Calculated properties

## tetragonal Cd1 Cu1 O1 S1 (P4/nmm), -1.5% biaxial strain parallel to (100)
r2SCAN meta-GGA results
cell parameter along the c axis: 8.823 Å
mass per unit volume: 5.854 g/cc
average nearest-neighbor distance ⟨dNN⟩: 2.294 Å
minimum distance from Cu to its nearest neighbors: 1.918 Å
maximum distance from Cu to its first-shell neighbors: 1.944 Å
strain perpendicular to the (100) plane: 1.005 %

## monoclinic Br2 H4 Ni1 O2 (C2/m)
HSE06 hybrid DFT results
largest local spin magnetic moment μ_spin: 1.682 μB

## Y2InP (R-3m)
DFT (PBEsol) results
basal-plane resistivity scaling figure of merit (ρ0λ): 17.31 10⁻¹⁶ Ω m²
(ρλ)_c: 23.85 10⁻¹⁶ Ω m²
isotropic Poisson ratio (VRH): 0.290
vL (polycrystal): 4.481 km s⁻¹
transverse elastic wave velocity in the polycrystal: 2.438 km s⁻¹
Debye temperature from elastic constants: 276.0 K

## monoclinic Cs1 In1 S2 (C2/c)
DFT (PBEsol) results
enthalpy of formation: -1.0 eV atom⁻¹

## Rb3K3TeS2Se3 (R3), +0.75% uniaxial strain along [1-100]
PET-OMat-S (machine-learned potential) results
E_strained − E_unstrained: 0.120 meV per atom
stress along the uniaxial loading direction (positive for tension): 0.139 GPa

## hexagonal S2 Te2 Ti1 W1 (P6̄m2)
rVV10 results
elastic tensor component C44: 9.78 GPa
largest local spin magnetic moment μ_spin: 0.177 μB
isotropic Poisson ratio (VRH): 0.285

## tetragonal Pt6 Sb1 Y1 (P4/mmm)
MACE-MPA-0 (machine-learned potential) results
elastic tensor component C44: 56.44 GPa
isotropic Poisson ratio (VRH): 0.389
vL (polycrystal): 3.963 km s⁻¹
transverse elastic wave velocity in the polycrystal: 1.690 km s⁻¹
Debye temperature from elastic constants: 219.9 K

## monoclinic Ge3 Si3 Sn2 (Pm)
BEEF-vdW results
remark: without LO-TO splitting
highest Γ-point phonon frequency: 375 1/cm

## tetragonal Ag1 Au1 (I4₁/amd)
DFT-LDA results
enthalpy of formation: 0.0 eV atom⁻¹
experimental value: Ag0.5Au0.5 (alloy, Fm-3m): formation enthalpy -0.95 kcal/mol (solid solution)

## rhombohedral O9 Se4 (R3̄), -2% biaxial strain parallel to (0001)
r2SCAN+D3(BJ)-ATM results
E_strained − E_unstrained: 3.310 meV per atom
mean in-plane stress σ∥ (positive = tensile): -2.385 GPa

## trigonal Cd3 Hg2 Mg1 S6 (P3m1), uniaxial strain ε = +0.8% along [112̄0]
DFT (PBEsol) results
E_strained − E_unstrained: 0.233 meV per atom
stress along the uniaxial loading direction (positive for tension): 0.381 GPa

## Ti6InSn (Pm-3)
N12 results
electronic DOS in a window of about ±0.2 eV centered on the Fermi energy: 1.529 states/eV per atom